DFT results

Ag₂Cu₄BiAsSe₈ (Amm2); OFR2 (remark: doubtful: it includes the strain energy of another functional's geometry); energy of mixing from AgCu2AsSe4 and AgCu2BiSe4 in the I-42m structure: 10.08 meV/atom
YWN₃ (Pmc2₁), (010) surface plane, t_film = 11.8 Å; DFT-LDA; ionization potential: 5.3 eV
lithium zirconate (Li₂ZrO₃) (Cmmm), (100) surface plane, t_film = 4.2 Å; r2SCAN meta-GGA; ionization potential: 6.0 eV
Mg4AgGa5 (P4/mmm), (110) surface, 6.3 Å film; DFT (PBEsol); surface energy: 0.8 J/m2
Ba₂CoPtO₆ (Fm3̄m); r2SCAN+rVV10 (remark: not the ground state); density of states within about 0.4 eV of the Fermi level: 0.498 states/eV per atom; spin polarisation near the Fermi level: -91.20 %; largest spin moment on one atom: 2.959 μB
GaAlSe₃, free-standing 2D crystal; r2SCAN meta-GGA; electron affinity: 4.3 eV
La₃Pt₃Ge (P1̄), neutral La-site vacancy (15-fold site), 28-atom cell, chemical potentials of the pure elements; DFT (PBEsol); formation energy: 3.6 eV
Ca₂PtO₄ (Pbam), neutral Pt antisite on the Ca site, 28-atom cell, chemical potentials of the pure elements; HSE06 hybrid DFT; formation energy: 6.3 eV
MgTi₂Rh₃ (P4/mmm), neutral Rh-site vacancy (next to 4 Mg, 6 Rh and 4 Ti), 24-site supercell; WC; density of states within about 0.4 eV of the Fermi level: 0.808 states/eV per atom
YbCeSe₃ (Cmcm), (110) surface plane, t_film = 7.6 Å; r2SCAN meta-GGA (remark: 4f levels left out); electron affinity: 5.1 eV
Ga2AlBAs4 (Cm), (010) surface, 5.7 Å film; optPBE-vdW (remark: doubtful: it includes the strain energy of another functional's geometry); surface energy: 0.7 J/m2
AgCu₁₉ (P1̄), neutral Cu-site vacancy (site 9 of 10), 40-atom supercell, Ag-rich conditions; PET-MAD-S 1.6 (machine-learned potential); formation energy: 1.3 eV
Hf₂Pt₂GaBi (I4̄2d), (110) surface plane, t_film = 4.5 Å; DFT (PBEsol); work function: 4.1 eV
FeCoAu4 (Pm); MACE-MPA-0 (machine-learned potential); volume: 16 Å³/atom
BaMgAg (Pnma); DFT (PBEsol); lowest optical phonon at the zone centre (negative if imaginary): 41.59 cm⁻¹
L12 Pt₃Ag (Pm3̄m), Pt-site Li, 1-in-24 replacement; r2SCAN+D3(BJ)+SOC; density of states within about 0.4 eV of the Fermi level: 0.843 states/eV per atom
YNiCuSi₂ (I4̄m2); r2SCAN meta-GGA; lattice constant a: 3.958 Å; lattice constant c: 9.676 Å
Hf₃ZrRe₈ (P3m1); PET-MAD-S 1.6 (machine-learned potential); formation energy: -0.4 eV/atom
Y₂TeSe (P4mm), (110) surface plane, t_film = 8.7 Å; LDA+SOC; surface energy: 0.6 J/m2
Ni9Sn2Sb (I4/mmm), neutral Ni vacancy (site 3 of 4), 48-atom cell; r2SCAN meta-GGA; mean outward shift of the defect site's first shell of neighbours: -0.004 Å; largest shift of a host atom: 0.055 Å
CaZrP₂ (R3m), (112̄0) surface plane, t_film = 7.6 Å; DFT (PBEsol); electron affinity: 3.7 eV
NbFe₄Rh (F4̄3m), Nb-site Mo, 1-in-4 replacement; r2SCAN meta-GGA (remark: doubtful); density of states within about 0.4 eV of the Fermi level: 0.864 states/eV per atom; spin polarisation near the Fermi level: -46.53 %; net spin moment of the cell: 38.87 μB; largest spin moment on one atom: 2.646 μB
orthorhombic perovskite yttrium indium oxide, (100) surface plane, t_film = 11.6 Å; vdW-DF-cx; electron affinity: 4.0 eV
Zn3In2Se6 (R3), Zr substituting for In (site 2 of 2), 1 in 6; r2SCAN meta-GGA; substitution energy: -0.6 eV
Pt₆Ir₄AlCo (Amm2); optB88-vdW (remark: not the ground state); magnetic moment: 0.2 μB/atom
SrIr (Pnma); optB88-vdW (remark: doubtful: it includes the strain energy of another functional's geometry); formation energy: -0.3 eV/atom
Ag12InAu3 (Fmm2); SG4 (remark: doubtful: it includes the strain energy of another functional's geometry); energy of mixing from Ag3In and Ag3Au in the Pmmn structure: -2.621 meV/atom
lithium manganese(III) oxide (LiMnO₂) (Fddd), Li-site Zn, 1-in-8 replacement; r2SCAN meta-GGA; net spin moment of the cell: 1 μB; largest spin moment on one atom: 4.158 μB
LaPd4In2, (101) film, about 9 Å thick (on the ordered crystal's own axes), with Ga for the outermost In; N12; density of states within about 0.2 eV of the Fermi level: 0.437 states/eV per atom
tetragonal TaNi₃; r2SCAN meta-GGA; lattice constant a: 3.598 Å; lattice constant c: 7.419 Å; density: 12.35 g/cm³; mean distance to the nearest neighbour: 2.544 Å; shortest distance between two atoms: 2.544 Å [measured: a = 3.627, c = 7.455 Å (D022)]
Hf6PtAl2 (P-62m); r2SCAN meta-GGA; density of states within about 0.4 eV of the Fermi level: 0.762 states/eV per atom
Sr₂Ag₂In (P4/mbm), (101) surface plane, t_film = 9.4 Å; DFT-LDA; density of states within about 0.2 eV of the Fermi level: 0.629 states/eV per atom